According to GGA-PBEsol, Ni4Rh in I4/mmm has a second-order elastic constant C13 of 189.5 GPa, a second-order elastic constant C33 of 297.1 GPa, a second-order elastic constant C44 of 154.9 GPa, a largest atomic spin magnetic moment of 0.665 Bohr magnetons, a M_orb for the most magnetic atomic species of 0.051 Bohr magnetons and a Poisson's ratio (Voigt–Reuss–Hill average) of 0.296. At the GGA-PBEsol level, Ag3VS3Te in R3m shows a second-order elastic constant C13 of 21.50 GPa, a second-order elastic constant C33 of 30.45 GPa, a second-order elastic constant C44 of 15.21 GPa, a Poisson's ratio (Voigt–Reuss–Hill average) of 0.316, a polycrystalline longitudinal sound velocity of 3.007 km/s and a transverse sound velocity vt of the polycrystalline aggregate of 1.560 km/s. According to r²SCAN, Cu2Ni3Pt in P-3m1 has a second-order elastic constant C13 of 122.4 GPa, a second-order elastic constant C33 of 348.9 GPa, a second-order elastic constant C44 of 65.10 GPa, a largest atomic spin magnetic moment of 0.742 Bohr magnetons, a Poisson's ratio (Voigt–Reuss–Hill average) of 0.319 and a polycrystalline longitudinal sound velocity of 5.158 km/s. At the rVV10 level, FePdSb in P4/nmm shows a second-order elastic constant C13 of 70.90 GPa, a second-order elastic constant C33 of 159.4 GPa, a second-order elastic constant C44 of 15.57 GPa, a largest atomic spin magnetic moment of 2.563 Bohr magnetons, a Poisson's ratio (Voigt–Reuss–Hill average) of 0.388 and a polycrystalline longitudinal sound velocity of 3.893 km/s.